| Formula | Space group | Case | Method | Vacuum work function [eV] |
|---|---|---|---|---|
| HfZrCN | I-4m2 | (100) surface, 6.9 Å film | DFT-PBEsol | 2.97 |